DFT results

ZrHf3O8 in Pm by r2SCANh (remark: doubtful: it includes the strain energy of another functional's geometry) → energy of mixing from HfO2 and ZrO2 in the Pnma structure 0.891 meV/atom
ZrHfO4 in Pmn2_1 by HSE06 hybrid DFT (remark: doubtful: it includes the strain energy of another functional's geometry) → energy of mixing from HfO2 and ZrO2 in the Pnma structure 0.834 meV/atom
HfZr3O8 in Pm by rMS-RPBEl (remark: doubtful: it includes the strain energy of another functional's geometry) → energy of mixing from HfO2 and ZrO2 in the Pnma structure 0.734 meV/atom